DFT results

Formula  Symmetry  Theory  Electron DOS mass mde [m0]  Effective DOS Nc (T = 300 K) [per cm³]  Energy separation between the two lowest conduction bands [eV]  Hole effective mass [m0]  Density-of-states mass md* for holes [m0]  NV (300 K) [per cm³]
CeO(SeO4)  C2/c, monoclinic  r²SCAN  24  2.9e+21  0.00  1.7  10  8.4e+20
K3NaHf2S6  C2/m, monoclinic  r²SCAN  1.3  3.9e+19  0.10  1.1  1.8  6.2e+19